* aqueous cleavage of the Si-Si bond of Si(OSiH3)(SiH3)(OH)-SiH3 (a cluster model of silicon with oxygen) by F⁻, 3 further explicit waters, etchant at 1 mol/L, associative path: ωB97M-V/C-PCM//B3LYP-D4 (remark: this method missed its lab check; the change with temperature is unreliable) log10 of the Eyring rate per bond in s⁻¹ (80 °C, 1 mol/L of etchant) 6.5
* the aqueous cleavage of the Ga-O bond of Ga(OH)2(H2O)-OZn(OH)(H2O)2 (a cluster model of an oxide of In, Ga, Zn or Sn, such as IGZO or ITO) by H3PO4, 3 further explicit waters, etchant at 1 mol/L, direct path with no adduct: r²SCAN-D4/SMD//B3LYP-D4 (remark: this method missed its lab check; the change with temperature is unreliable; another path, with a much lower barrier, may be taken instead; the metal has fewer neighbors than in many solids, so may react far more easily than its film; the metal may hold too few waters; ωB97M-V's barriers on metals are below measured ones; forms with a further bridge, which can be much lower, were left out) log10 of the Eyring rate per bond in s⁻¹ (80 °C, 1 mol/L of etchant) 7.6, log10 of the Eyring rate per bond in s⁻¹ (160 °C, 1 mol/L of etchant) 8.6
* aqueous-phase reaction of F⁻ with SiH2F-SiH3 (Si cluster model) that breaks the Si-Si bond, 3 further explicit waters, etchant at 1 mol/L, associative path: PBE0-D3(BJ)/SMD//B3LYP-D4 (remark: this method missed its lab check; the change with temperature is unreliable; rough, as its top isn't a saddle) log10 of the Eyring rate per bond in s⁻¹ (80 °C, 1 mol/L of etchant) 1.6
* cleavage of Ge-O in Ge(OH)3-OGe(OH)3 by HOOC-COOH in water, Ge(OH)3-OGe(OH)3 being a cluster model of GeO2, 3 further explicit waters, etchant at 1 mol/L, associative path: ωB97M-V/C-PCM//B3LYP-D4 (remark: this method missed its lab check; the change with temperature is unreliable) log10 of the Eyring rate per bond in s⁻¹ (80 °C, 1 mol/L of etchant) 0.5
* cleavage of the Sn–O bond by aqueous H2PO4⁻ in the Sn(OH)3-OSn(OH)3 cluster model of SnO2, 3 further explicit waters, etchant at 1 mol/L, a path on which the metal first binds the new group: r²SCAN-D4/SMD//B3LYP-D4 (remark: this method missed its lab check; rough, as its top isn't a saddle; the metal has fewer neighbors than in many solids, so may react far more easily than its film; the metal may hold too few waters; ωB97M-V's barriers on metals are below measured ones; forms with a further bridge, which can be much lower, were left out) log10 of the Eyring rate per bond in s⁻¹ (25 °C, 1 mol/L of etchant) 5.5
* Si–Si bond-breaking reaction of OH⁻ with SiH3-SiH3, a cluster model for silicon, in water, 1 further explicit water, etchant at 1 mol/L, associative path: LC-ωPBE-D3(BJ)/SMD//B3LYP-D4 (remark: this method missed its lab check; the change with temperature is unreliable; with so few waters the barrier may be far off) log10 of the Eyring rate per bond in s⁻¹ (80 °C, 1 mol/L of etchant) 5.8
* aqueous Si–N cleavage of the Si(NH2)2(OH)-NHSiH3 cluster model of SiN_x with water as the reactant and HF as the promoter, 3 further explicit waters, etchant at 1 mol/L, associative path: ωB97M-V/C-PCM//B3LYP-D4 (remark: this method missed its lab check; the change with temperature is unreliable; probably overstates the barrier, as another protonated group would leave first; ωB97M-V's Si-N barriers are far below those from measured etch rates) log10 of the Eyring rate per bond in s⁻¹ (80 °C, 1 mol/L of etchant) 2.0
* the aqueous cleavage of the Si-N bond of SiF3-NHCH3 (a cluster model of SiCN) by water (helped by H3PO4), 3 further explicit waters, etchant at 1 mol/L, associative path: LC-ωPBE-D3(BJ)/SMD//B3LYP-D4 (remark: this method missed its lab check; the change with temperature is unreliable; ωB97M-V's Si-N barriers are far below those from measured etch rates) log10 of the Eyring rate per bond in s⁻¹ (80 °C, 1 mol/L of etchant) 3.2, log10 of the Eyring rate per bond in s⁻¹ (160 °C, 1 mol/L of etchant) 5.4
* solution-phase oxidation by HO2⁻ of the Ga–P linkage in Ga(OH)2(H2O)–PH2 (a cluster mimicking GaP, with water as solvent), 3 further explicit waters, etchant at 1 mol/L, multistep oxidation: ωB97M-V/C-PCM//B3LYP-D4 (remark: this method missed its lab check; probably too high, as this functional overestimates saddles with a long O-O bond; the metal has fewer neighbors than in many solids, so may react far more easily than its film; the metal may hold too few waters; ωB97M-V's barriers on metals are below measured ones) log10 of the Eyring rate per bond in s⁻¹ (25 °C, 1 mol/L of etchant) -8.7
* Sn–O bond cleavage in Sn(OH)-OSnOH (a cluster model of SnO) by HF in aqueous solution, 3 further explicit waters, etchant at 1 mol/L, a path on which the metal first binds the new group: r²SCAN-D4/SMD//B3LYP-D4 (remark: this method missed its lab check; the change with temperature is unreliable; rough, as its top isn't a saddle; the metal has fewer neighbors than in many solids, so may react far more easily than its film; the metal may hold too few waters; ωB97M-V's barriers on metals are below measured ones; forms with a further bridge, which can be much lower, were left out) log10 of the Eyring rate per bond in s⁻¹ (80 °C, 1 mol/L of etchant) 7.9
* wet-etch step in which HF and H3O⁺ in water jointly break the Ga-N bond of the GaN cluster model GaCl2(H2O)-NHGa(OH)2(H2O), 3 further explicit waters, etchant at 1 mol/L, its parts already together, a path on which the metal first binds the new group: r²SCAN-D4/SMD//B3LYP-D4 (remark: this method missed its lab check; the change with temperature is unreliable; the metal has fewer neighbors than in many solids, so may react far more easily than its film; the metal may hold too few waters; ωB97M-V's barriers on metals are below measured ones; forms with a further bridge, which can be much lower, were left out) log10 of the Eyring rate per bond in s⁻¹ (80 °C, 1 mol/L of preassociated etchant) 3.4
* neutral hydrolysis of the B–O bond of the borosilicate glass model cluster B(OH)2–OSi(OH)3 in water, 2 further explicit waters, in pure water, associative path: r²SCAN-D4/SMD//B3LYP-D4 (remark: this method missed its lab check; the change with temperature is unreliable) log10 of the Eyring rate per bond in s⁻¹ (80 °C, in pure water) 2.8, log10 of the Eyring rate per bond in s⁻¹ (160 °C, in pure water) 2.8
* the aqueous oxidation of the Si-Si bond of Si(OH)-Si at a corner of a ten-atom cage cut from silicon and capped with H, as on a (111) face (a cluster model of silicon) by H2SO5, 3 further explicit waters, etchant at 1 mol/L, its parts already together, multistep oxidation: PBE0-D3(BJ)/SMD//B3LYP-D4 (remark: this method missed its lab check; the change with temperature is unreliable) log10 of the Eyring rate per bond in s⁻¹ (80 °C, 1 mol/L of preassociated etchant) -1.0, log10 of the Eyring rate per bond in s⁻¹ (130 °C, 1 mol/L of preassociated etchant) -0.5
* the aqueous oxidation of the Si-Si bond of SiH2-Si on an edge of a ten-atom cage cut from silicon and capped with H, as on a (100) face (a cluster model of silicon) by peracetic acid with HF, 3 further explicit waters, etchant at 1 mol/L, its parts already together, multistep oxidation: PBE0-D3(BJ)/SMD//B3LYP-D4 (remark: this method missed its lab check; the change with temperature is unreliable) log10 of the Eyring rate per bond in s⁻¹ (80 °C, 1 mol/L of preassociated etchant) -5.0
* aqueous reaction in which H2O2 combined with HF oxidizes the silicon–silicon bond of SiH(OH)2-SiH3 (a molecular model of silicon), 3 further explicit waters, etchant at 1 mol/L, its parts already together, multistep oxidation: r²SCAN-D4/SMD//B3LYP-D4 (remark: this method missed its lab check; the change with temperature is unreliable) log10 of the Eyring rate per bond in s⁻¹ (80 °C, 1 mol/L of preassociated etchant) 4.3
* aqueous hydrolysis of the silicon–nitrogen bond by H2O in silicon nitride modeled as the SiF3-N(SiH3)2 cluster, no further explicit waters, etchant at 1 mol/L, associative path: LC-ωPBE-D3(BJ)/SMD//B3LYP-D4 (remark: this method missed its lab check; the change with temperature is unreliable; ωB97M-V's Si-N barriers are far below those from measured etch rates) log10 of the Eyring rate per bond in s⁻¹ (80 °C, in pure water) -4.4, log10 of the Eyring rate per bond in s⁻¹ (160 °C, in pure water) -2.1
* the aqueous cleavage of the Si-C bond of SiF3-CH=CH2 (a cluster model of a low-k film, as made or after a plasma) by OH⁻, 3 further explicit waters, etchant at 1 mol/L, associative path: ωB97M-V/C-PCM//B3LYP-D4 (remark: this method missed its lab check; the change with temperature is unreliable) log10 of the Eyring rate per bond in s⁻¹ (80 °C, 1 mol/L of etchant) -5.7
* aqueous oxidation of the Si-Si bond of SiF3-SiH2PH2 (a cluster model of phosphorus-doped silicon) by peracetic acid, 3 further explicit waters, etchant at 1 mol/L, multistep oxidation: ωB97M-V/C-PCM//B3LYP-D4 (remark: this method missed its lab check; the change with temperature is unreliable) log10 of the Eyring rate per bond in s⁻¹ (80 °C, 1 mol/L of etchant) 1.0
* acid hydrolysis of the Si–Br bond in Si(SiH3)3–Br (a cluster model of halogen-etched silicon) by H3O⁺ in aqueous solution, 2 further explicit waters, etchant at 1 mol/L, associative path: PBE0-D3(BJ)/SMD//B3LYP-D4 (remark: this method missed its lab check; the change with temperature is unreliable; rough, as its top isn't a saddle; probably too high, as the hydronium must stay beside the bond) log10 of the Eyring rate per bond in s⁻¹ (80 °C, 1 mol/L of etchant) -0.6, log10 of the Eyring rate per bond in s⁻¹ (160 °C, 1 mol/L of etchant) 0.3
* SiGe etching by aqueous OH⁻ plus N(CH3)4⁺ (cluster Ge(SiH3)3-SiH3, Ge-Si bond broken), 3 further explicit waters, etchant at 1 mol/L, its parts already together, direct path with no adduct: LC-ωPBE-D3(BJ)/SMD//B3LYP-D4 (remark: this method missed its lab check; the change with temperature is unreliable; ωB97M-V's barriers for Ge and SiGe are far above those from measured etch rates) log10 of the Eyring rate per bond in s⁻¹ (80 °C, 1 mol/L of preassociated etchant) -9.0
* the aqueous cleavage of the Ge-H bond of Ge(SiH3)3-H (a cluster model of SiGe) by water (helped by NH3), 3 further explicit waters, etchant at 1 mol/L, direct path with no adduct: r²SCAN-D4/SMD//B3LYP-D4 (remark: this method missed its lab check; the change with temperature is unreliable; ωB97M-V's barriers for Ge and SiGe are far above those from measured etch rates) log10 of the Eyring rate per bond in s⁻¹ (80 °C, 1 mol/L of etchant) -7.3
* the aqueous cleavage of the Ga-As bond of GaCl2(H2O)-AsH2 (a cluster model of GaAs) by OH⁻, 3 further explicit waters, etchant at 1 mol/L, hydrolysis: PBE0-D3(BJ)/SMD//B3LYP-D4 (remark: this method missed its lab check; the change with temperature is unreliable; the metal has fewer neighbors than in many solids, so may react far more easily than its film; the metal may hold too few waters; ωB97M-V's barriers on metals are below measured ones) log10 of the Eyring rate per bond in s⁻¹ (80 °C, 1 mol/L of etchant) -3.0
* oxidation of the Si–H bond in the silicon cluster model SiH(SiH3)2–H by aqueous H2O2, 1 further explicit water, etchant at 1 mol/L, multistep oxidation: r²SCAN-D4/SMD//B3LYP-D4 (remark: this method missed its lab check; the change with temperature is unreliable) log10 of the Eyring rate per bond in s⁻¹ (80 °C, 1 mol/L of etchant) -8.6
* H3O⁺-assisted hydrolysis of Si(CH3)3–OH (a cluster mimicking low-k organosilica) at the Si–O bond in water, 3 further explicit waters, etchant at 1 mol/L, direct path with no adduct: LC-ωPBE-D3(BJ)/SMD//B3LYP-D4 (remark: this method missed its lab check; the change with temperature is unreliable; a lower path may exist; probably too high, as the hydronium must stay beside the bond) log10 of the Eyring rate per bond in s⁻¹ (80 °C, 1 mol/L of etchant) 1.2, log10 of the Eyring rate per bond in s⁻¹ (160 °C, 1 mol/L of etchant) 2.1
* H3PO4-mediated Si–N bond cleavage in the Si(NH2)2(OH)-NHSiH3 cluster model of SiN_x in water, 1 further explicit water, etchant at 1 mol/L, associative path: LC-ωPBE-D3(BJ)/SMD//B3LYP-D4 (remark: this method missed its lab check; the change with temperature is unreliable; probably overstates the barrier, as another protonated group would leave first; ωB97M-V's Si-N barriers are far below those from measured etch rates) log10 of the Eyring rate per bond in s⁻¹ (80 °C, 1 mol/L of etchant) 7.3, log10 of the Eyring rate per bond in s⁻¹ (160 °C, 1 mol/L of etchant) 8.3
* cleavage of the Si–O bond by aqueous OH⁻ in the Si(OH)F2-OSiH3 cluster model of SiO2, 1 further explicit water, etchant at 1 mol/L, associative path: ωB97M-V/C-PCM//B3LYP-D4 (remark: this method missed its lab check; the change with temperature is unreliable; with so few waters the barrier may be far off) log10 of the Eyring rate per bond in s⁻¹ (80 °C, 1 mol/L of etchant) 3.9
* the aqueous cleavage of the Al-N bond of Al(OH)2(H2O)-NHAl(OH)2(H2O) (a cluster model of AlN) by acetic acid, 3 further explicit waters, etchant at 1 mol/L, a path on which the metal first binds the new group: ωB97M-V/C-PCM//B3LYP-D4 (remark: this method missed its lab check; the change with temperature is unreliable; rough, as its top isn't a saddle; the metal has fewer neighbors than in many solids, so may react far more easily than its film; the metal may hold too few waters; ωB97M-V's barriers on metals are below measured ones; forms with a further bridge, which can be much lower, were left out) log10 of the Eyring rate per bond in s⁻¹ (80 °C, 1 mol/L of etchant) 5.2
* aqueous oxidation of the Si-As bond of SiH2(OH)-AsH2 (a cluster model of arsenic-doped silicon) by peracetic acid with HF, 3 further explicit waters, etchant at 1 mol/L, its parts already together, multistep oxidation: LC-ωPBE-D3(BJ)/SMD//B3LYP-D4 (remark: this method missed its lab check; the change with temperature is unreliable) log10 of the Eyring rate per bond in s⁻¹ (80 °C, 1 mol/L of preassociated etchant) -3.3
* aqueous oxidation of the Si-Si bond of SiH-Si at a corner of a ten-atom cage cut from silicon and capped with H, as on a (111) face (a cluster model of silicon) by H2SO5, 3 further explicit waters, etchant at 1 mol/L, its parts already together, one-step oxidation: PBE0-D3(BJ)/SMD//B3LYP-D4 (remark: this method missed its lab check; the change with temperature is unreliable) log10 of the Eyring rate per bond in s⁻¹ (80 °C, 1 mol/L of preassociated etchant) -7.2, log10 of the Eyring rate per bond in s⁻¹ (130 °C, 1 mol/L of preassociated etchant) -5.9
* the aqueous cleavage of the Si-Si bond of SiH(OH)-SiH2 in the ring SiH(OH)(SiH2)5 (a cluster model of amorphous silicon) by F⁻, 3 further explicit waters, etchant at 1 mol/L, associative path: LC-ωPBE-D3(BJ)/SMD//B3LYP-D4 (remark: this method missed its lab check; the change with temperature is unreliable; rough, as its top isn't a saddle) log10 of the Eyring rate per bond in s⁻¹ (80 °C, 1 mol/L of etchant) 0.3
* Mo–O bond cleavage in MoO2(OH)-OMoO2OH (a cluster model of MoO3) by HF in aqueous solution, 6 further explicit waters, etchant at 1 mol/L, a path on which the metal first binds the new group: PBE0-D3(BJ)/SMD//B3LYP-D4 (remark: this method missed its lab check; the change with temperature is unreliable; the metal has fewer neighbors than in many solids, so may react far more easily than its film; the metal may hold too few waters; ωB97M-V's barriers on metals are below measured ones; forms with a further bridge, which can be much lower, were left out) log10 of the Eyring rate per bond in s⁻¹ (80 °C, 1 mol/L of etchant) 6.3
* aqueous cleavage of the Si-Sb bond of SiF3-SbH2 (a cluster model of antimony-doped silicon) by F⁻, 3 further explicit waters, etchant at 1 mol/L, associative path: r²SCAN-D4/SMD//B3LYP-D4 (remark: this method missed its lab check; the change with temperature is unreliable; rough, as its top isn't a saddle) log10 of the Eyring rate per bond in s⁻¹ (80 °C, 1 mol/L of etchant) 6.6